Simulation summary

The Zn_Al defect (next to 6 Al, 2 Cu and 4 Mo) in Mo4NiCuAl10 [Pmmm, #47] (on 1 of 20 sublattice sites) was studied in r2SCAN+rVV10 (remark: doubtful: it includes the strain energy of another functional's geometry), where its substitution energy equals 0.67 eV. The Fe_Pt defect (next to 2 Mo, 6 Ni and 4 Pt) in MoPt6Ni5 [Cmmm, #65] (on 1 of 18 sublattice sites) was studied in r2SCAN (remark: doubtful), where its substitution energy equals 0.01 eV. The Sb_S defect in hafnium disulphide (HfS2) [I41/amd, #141] (on 1 of 16 sublattice sites) was studied in PBEsol (remark: doubtful), where its substitution energy equals 2.99 eV. Within r2SCAN, Si substituting for Ge (8-fold site) in Pd25Ge9 [P-3] (1 in 9) is found to have a substitution energy of -0.60 eV.